Simulation summary

[r2SCAN+rVV10] Ni2Pt2Al3Si5 (nickel platinum aluminum silicide) (space group Fmm2) (remark: doubtful: it includes the strain energy of another functional's geometry): ΔE_mix vs. P4/mmm NiPtAl4 and P4/mmm NiPtSi4 = -122.1 meV atom⁻¹